DFT results

compound, symmetry, case, functional, remark, result
fluorite-type titanium(II) hydride, -, "+2.4% uniaxial strain along [111], other dimensions held", PET-MAD-S 1.6 (machine-learned potential), without LO-TO splitting, top zone-centre optical mode 1307 cm^-1
HgScC2, "P4/nmm, #129", -, PBE, -, DOS within ~0.2 eV of E_F 0.406 states/eV per atom
damiaoite (In2Pt), -, -, PBE, -, DOS within ~0.2 eV of E_F 0.404 states/eV per atom; mean Fermi velocity ⟨v_F⟩ 10.85 10⁵ m/s; G_H 27.68 GPa; Young's modulus (Voigt–Reuss–Hill average) 75.42 GPa; elastic stiffness constant C11 125.7 GPa; elastic stiffness constant C12 74.08 GPa
PdPtGeSi, "Cm, #8", -, PBE, doubtful: it includes the strain energy of another functional's geometry, energy difference ΔE with respect to the Pm ordered configuration -6.595 meV per atom